Simulation summary

Formula, Space group, Case, Theory, Remark, Result
conversion of adsorbed RhCl3 and adsorbed hydrogen into adsorbed RhCl2 and adsorbed HCl on Rh(111), -, -, r2SCAN+rVV10//rev-vdW-DF2, "the same calculation in rev-vdW-DF2 missed its lab check; only an estimate, as no saddle converged; the slab's lower magnetic state isn't used", activation energy relative to the separately adsorbed reactants 1.43 eV
aluminum nitride, -, "C at the Al position, charge 0, spin 1/2, about Cs symmetry, nucleus: Al with 4 N at 1.85 to 1.99 Å, 3.06 Å from the atom with the most spin, mean of 2 alike", r2SCAN on HSE06 geometries, the isotropic part lacks core polarization, ²⁷Al isotropic hyperfine coupling constant 15.7 MHz; b(²⁷Al) = (A_∥ − A_iso)/2 1.46 MHz
GaNi, Pm-3m, slip along [001] on the (100) plane, r2SCAN, not checked against measurements, "unstable stacking-fault energy, relaxed only along the normal 804 mJ/m²; position of the unstable stacking fault as a fraction of the slip vector (normal relaxation only) 0.5; peak restoring shear stress from the GSFE curve, normal-only relaxation 10.82 GPa"
ReOCl2 + O⁺ + 2e⁻ channel in the electron ionization of gas-phase ReO2Cl2, -, -, B2GP-PLYP-D3(BJ)//ωB97X-D3(BJ), not checked against measurements, thermodynamic energy threshold E_thr at 0 K 19.51 eV
[Au(NH3)3(OH)]2+ cation in aqueous media, -, "square planar, singlet", ωB97M-V/SMD//B3LYP-D4 with no outer waters, -, E(HOMO) -11.116 eV; orbital energy of the possibly diffuse LUMO -0.909 eV; gas-to-solution transfer energy (continuum solvent model) -951.2 kJ mol⁻¹; molecular dipole moment referenced to the center of mass 9.41 D
alpha-Al2O3, R-3c, "Mg on Al's site next to interstitial H, charge +1, spin 1/2, about C1 symmetry, nucleus: O with 3 Al at 1.88 to 1.99 Å, with the most spin", HSE06, this charge is never the stable one, principal component of A(¹⁷O) with the smallest absolute value 68.5 MHz; intermediate-magnitude principal value of the ¹⁷O hyperfine tensor 68.6 MHz; ¹⁷O HFC principal value A_ii (greatest in magnitude) -297 MHz; A_iso^core(¹⁷O) 102 MHz
amorphous In-Ga-Zn-O (In:Ga:Zn = 10:1:1), -, "O atom (bonded to 3 In and 1 Ga; to 2 In and 1 Ga without the defect; 3.93 Å from the defect) at interstitial H (charge +1; as a hydroxyl; nearest metals In at 2.5 Å, In at 2.6 Å, In at 2.8 Å, In at 2.9 Å and In at 2.9 Å)", LAK on r2SCAN geometries, such values missed their lab check; a learned potential made the glass; the structure isn't a minimum in HSE06; includes a lasting rearrangement of the glass, ¹⁷O quadrupolar coupling constant C_Q 2.58 MHz
bare W(110), -, "reaction Ru(tmm)(CO)3 → Ru(tmm)(CO)2* + CO* (Ru(tmm)(CO)3 = tricarbonyl(trimethylenemethane)ruthenium) at a full inhibitor layer of butanal (bound by butanal → C4H7O* + ½ H2; 4.0 per nm²), less one molecule per cell,, 1.48 nm² cell", r2SCAN+rVV10, "not checked against measurements; the inhibitors move aside, over an unknown barrier; the top may be a constrained point on the way into the layer", "apparent barrier (transition state vs. separated reactants) 0.03 eV; shift of the transition-state energy by the inhibitor, inhibited less uninhibited surface, each at its best site 5.76 eV"
an antiparallel bilayer of PtSe2 on HfSe2 with its upper layer shifted 7/12 of the cell's long diagonal from AbC CbA stacking, -, "sites lettered from the bottom, anions in capitals, strained to a common lattice, AbC AcB is at 1/3", r2SCAN+rVV10, not checked against measurements, total energy relative to the AbC AcB stacking 21.99 meV per unit cell; interlayer spacing d (between the facing atomic planes) 3.223 Å; dipole potential step (upper vacuum relative to lower vacuum) -114.0 mV
"Ca and Ta co-doped wurtzite AlN (33.3% and 16.7% of cation sites, respectively)", -, "stress-free, one quasi-random Al24Ca16Ta8N48 cell", LDA, not checked against measurements, a-axis lattice constant 3.403 Å; unit-cell parameter c 4.994 Å
gaseous C2F5, -, name: pentafluoroethyl radical, ωB97M-V//ωB97X-D3(BJ), -, adiabatic ionisation energy 9.14 eV; adiabatic EA 1.94 eV
"HfO2, tetragonal, S.G. P42/nmc, cation sites 12.5% Al and 12.5% Ta", -, "stress-free, one quasi-random Hf24Al4Ta4O64 cell", r2SCAN+rVV10, "not checked against measurements; the tetragonal cell is distorted, and is tetragonal only on average", pseudocubic short-axis length 4.996 Å; middle pseudocubic lattice parameter 5.031 Å; length of the longest pseudocubic cell edge 5.216 Å
reaction Ni(iPr-amd)2(g) + 2/3 Si3H8(g) → NiSi2(s) + 2 CH3CH(CH3)NC(CH3)NC(CH3)CH3(g) + 11/3 H2(g), -, "iPr-amd: N,N'-diisopropylacetamidinate", r2SCAN+rVV10//rev-vdW-DF2, "this method missed its lab check, putting depositions too far uphill", "ZPE-uncorrected reaction energy (electronic energies only) -0.51 eV; thermodynamic driving force as ΔG of reaction at 200 °C, each gas at 1 bar -3.50 eV; thermodynamic driving force as ΔG of reaction at 300 °C, each gas at 1 bar -4.03 eV; thermodynamic driving force as ΔG of reaction at 400 °C, each gas at 1 bar -4.56 eV"
"Cu (111), bare", -, "reaction Hf(NMe2)4 → C8H23HfN4* + H* (by C-H scission; Hf(NMe2)4 = tetrakis(dimethylamido)hafnium) at a full inhibitor layer of trichloro(propyl)silane (bound by Si(nPr)Cl3 → SiC3H7Cl2* + Cl*; 2.0 per nm²), 1.48 nm² cell", rev-vdW-DF2//r2SCAN+rVV10, "not checked against measurements; an unconfirmed saddle; the inhibitors move aside, over an unknown barrier", apparent barrier (transition state vs. separated reactants) -0.25 eV; reaction barrier from the adsorbed state 0.39 eV
the gas-phase dissociative ionization e⁻ + InFBr2 → InFBr + Br⁺ + 2 e⁻, -, -, B2GP-PLYP-D3(BJ)//ωB97X-D3(BJ), not checked against measurements, thermodynamic energy threshold E_thr at 0 K 14.78 eV
a-SiO2 with a surface OH coverage of 4.1 per nm², -, "reaction O-H* + RuO4 → O-RuO3(OH)* at a full inhibitor layer of 1,2,4-triazole (bound by triazole + OH* → C2H2N3* + H2O; 3.4 per nm²), less one molecule per cell,, 1.45 nm² cell, gas at 10 Pa", transition-state theory on optB88-vdW//r2SCAN+rVV10, not checked against measurements; one patch of a glass that a learned potential made; the slab has a lower form; with estimated vibrations, log10[k(250 °C)/s⁻¹] for the adsorbed precursor state reacting 0.0
pseudomorphic palladium on magnesium (0001), -, -, RPBE, the same calculation in r2SCAN+rVV10 missed its lab check on wetting; this method wrongly makes the bulk metal magnetic, "incremental formation energy per atom of layer 1 vs. unstrained bulk metal (negative values indicate wetting) -0.34 eV; energy per atom to add ML 2, referenced to strain-free bulk metal 0.51 eV; energy per atom to add ML 3, referenced to strain-free bulk metal 0.23 eV; formation energy of the first monolayer per unit area, from the bulk metal and the bare substrate -0.61 J/m²"
aqueous cleavage of the B-O bond of B(OH)2-OSi(OH)3 (a cluster model of borosilicate glass) by water (helped by acetic acid), -, "3 further explicit waters, etchant at 1 mol/L, associative path", LC-ωPBE-D3(BJ)/SMD//B3LYP-D4, "this method missed its lab check; in ωB97M-V/SMD it lies below a neighboring minimum, so is no barrier from that side", Gibbs free energy of TS2 (2 H transfers) relative to the separated reactants at 25 °C 35.5 kJ mol⁻¹
amorphous In-Ga-Zn oxide (In:Ga:Zn = 2:1:3), -, "In atom (bonded to 6 O at 2.09 to 2.47 Å), defect-free, quenched sample 2", r2SCAN with semicore states, "such values missed their lab check, which had only other elements; a learned potential made the glass; the sign means little, as η is near 1", ¹¹⁵In NQCC (C_Q) -245 MHz
a 5-atom Rh cluster on bare NiAl(110), -, lowest flat-lying form, r2SCAN+rVV10, -, shortest Rh-Rh distance in the cluster 2.55 Å; d_min to surface Al 2.33 Å; total Bader charge of the cluster -3.71 e; total Hirshfeld spin moment of the cluster 3.1 μ_B; adhesion energy relative to the free cluster frozen in its supported geometry (positive = bound) 14.42 eV
the gas-phase dissociation SiMeEt → SiEt + CH3, -, -, B2GP-PLYP-D3(BJ)//ωB97X-D3(BJ), not checked against measurements, ΔE_diss(0 K) 3.07 eV
silicon, -, "vacancy paired with a Zn substitutional, charge -1, spin 1/2, about Cs symmetry, nucleus: Si with 4 Si at 2.35 to 2.36 Å, 3.98 Å from the atom with the most spin, mean of 2 alike", PBEsol on HSE06 geometries, -, net unpaired spin inside the atomic Voronoi polyhedron 0.018 electrons
gas-phase dissociation ZnCl(dmae) → Zn(dmae) + Cl, -, dmae: 2-dimethylaminoethoxo, ωB97M-V//ωB97X-D3(BJ), not checked against measurements, ΔE_diss(0 K) 4.74 eV
amorphous InGaZnO4 of low density (5.24 g/cm³), -, "O atom (bonded to 1 In and 3 Zn; 2.69 Å from the defect) at an O vacancy holding one H (charge +1; as H on metal; the missing O was bonded to 1 In, 1 Ga and 1 Zn; nearest metals Ga at 1.6 Å, Zn at 2.1 Å, In at 2.5 Å, Zn at 3.0 Å and In at 3.6 Å)", HSE06 on r2SCAN geometries, such values missed their lab check; a learned potential made the glass, ¹⁷O quadrupolar coupling constant C_Q 2.83 MHz
wurtzite AlN with B on 12.5% of the cation sites and La on 12.5% of the cation sites, -, "stress-free, one quasi-random Al36B6La6N48 cell, single domain", HSE06, the same calculation in r2SCAN+rVV10 missed its lab check, "d33,f with in-plane substrate clamping, along c 5.75 pm/V"
Σ35 (513)[11-2] symmetric tilt grain boundary in rock-salt ZrN, -, -, PBEsol, not checked against measurements, work of separation 2.89 J/m²
"(010)-oriented 180° domain boundary in polar orthorhombic HfO2, space group Pca2_1", -, "with the tetragonal pattern reversed and the polar layers in register, which is locally Pbca, strained across the polar axis by 0% along a and +1.5% along b", HSE06 on r2SCAN+rVV10 geometries, not checked against measurements, "domain wall energy density -5 mJ/m²; barrier for rigid one-step wall motion, O staying in its cation tetrahedron 550.4 mJ/m²"
antipolar orthorhombic (Pbca) ZrO2 co-doped with 6.25 cat.% Lu and 6.25 cat.% Ta, -, "stress-free, one quasi-random Zr28Lu2Ta2O64 cell", HSE06 on r2SCAN+rVV10 geometries, not checked against measurements, theoretical E_gap (counting any defect levels) 5.2 eV
gas-phase dissociative electron attachment e⁻ + Ta(NtBu)(NEtMe)2 → Ta(NEtMe)2⁻ + NtBu, -, -, PBE0-D3(BJ)//ωB97X-D3(BJ), not checked against measurements; a ground state's spin is unsure, thermodynamic energy threshold E_thr at 0 K 5.76 eV
amorphous silicon oxycarbide with 9% C and no H (modelled as Si42C10O64), -, "one H2 molecule, at one cell's lowest site, centred 2.94 Å from the nearest atom of the undisturbed glass, closest contact H to O 2.59 Å", r2SCAN on r2SCAN+rVV10 geometries, not checked against measurements; the glass is a bond-switching model, "gas insertion energy E_ins (w.r.t. the free gas, negative for binding) -0.05 eV"
AlIr, Pm-3m, "interstitial S (S_i) diffusion, under 1 bar each of H2S and H2, as if the solution stayed dilute and no compound formed", RPBE + harmonic transition-state theory on rescaled r2SCAN geometries and vibrations, "not checked against measurements; the real crystal is probably full of vacancies, unlike this ideal one; the small cell strains the interstitial, raising its energy; the small cell strains the saddle, raising its energy", log10 permeability in atoms/(m·s) at 100 °C -76.4; log10 permeability in atoms/(m·s) at 400 °C -33.6; log10 permeability in atoms/(m·s) at 800 °C -13.7
hydrolytic Si–O bond cleavage in the aluminum silicate cluster Si(OH)3-OAl(OH)2(H2O) with aqueous H3O⁺ as the acid, -, "3 further explicit waters, etchant at 1 mol/L, associative path", ωB97M-V/SMD//B3LYP-D4, "this method missed its lab check; the change with temperature is unreliable; the metal has fewer neighbors than in many solids, so may react far more easily than its film; the metal may hold too few waters; forms with a further bridge, which can be much lower, were left out", activation free energy at 80 °C (largest rise from the reactants or any earlier minimum) 78.4 kJ mol⁻¹; log10 of the Eyring rate constant per bond (s⁻¹) at 80 °C and 1 M etchant 1.3; activation free energy at 160 °C (largest rise from the reactants or any earlier minimum) 95.0 kJ mol⁻¹; log10 of the Eyring rate constant per bond (s⁻¹) at 160 °C and 1 M etchant 1.5